DFT results

Calculations on cubic Cu₂Mn₃O₈Zn (P4₃32, no. 212) with r²SCAN+U yield a formation energy from the elements of -1.59 eV/atom. With DFT (r2SCAN), we obtain for orthorhombic Ca₂IrO₅ (Pnma, no. 62) a formation energy from the elements of -2.03 eV/atom. With r²SCAN+rVV10, we obtain for triclinic B₃Cs₃Se₁₀ (P-1, no. 2) a formation energy from the elements of -0.67 eV/atom. With r²SCAN+D4, we obtain for trigonal Bi₃SSe₂ (P-3m1, no. 164) a formation energy from the elements of -0.34 eV/atom. With r²SCAN+rVV10, we obtain for cubic Cs₂F₆InSc (Fm-3m, no. 225) a formation energy from the elements of -3.35 eV/atom. Calculations on tetragonal IO₂PbSb (I4mm, no. 107) with HSE06+D3 yield a formation energy from the elements of -1.07 eV/atom. With DFT (r2SCAN), we obtain for cubic Al₁₂Mo (Im-3, no. 204) a formation energy from the elements of -0.11 eV/atom. Calculations on tetragonal Ba₂O₇SrTi₂ (I4/mmm, no. 139) with hybrid DFT (HSE06) yield a formation energy from the elements of -3.16 eV/atom. With DFT (r2SCAN), we obtain for HfTi5N4 (C2/m) a formation energy from the elements of -1.61 eV/atom. Calculations on orthorhombic CdGaNO (Pca2₁, no. 29) with r²SCAN+D4 yield a formation energy from the elements of -0.96 eV/atom. Calculations on V4Ga3 (I4/mmm) with DFT (r2SCAN) yield a formation energy from the elements of -0.22 eV/atom. With DFT (r2SCAN), we obtain for rhombohedral LaSe₈Ti₄ (R-3m, no. 166) a formation energy from the elements of -1.51 eV/atom. With rev-vdW-DF2, we obtain for orthorhombic BeClH (Cmc2₁, no. 36) a formation energy from the elements of -0.85 eV/atom. With r²SCAN+rVV10, we obtain for orthorhombic Cu₂In₂MgS₅ (C222₁, no. 20) a formation energy from the elements of -0.83 eV/atom. Calculations on hexagonal B₅Ca₃La₃O₁₅ (P6₃mc, no. 186) with DFT (r2SCAN) yield a formation energy from the elements of -3.27 eV/atom. Calculations on orthorhombic Ba₄GaZn₃ (Pmm2, no. 25) with r²SCAN+rVV10 yield a formation energy from the elements of -0.26 eV/atom.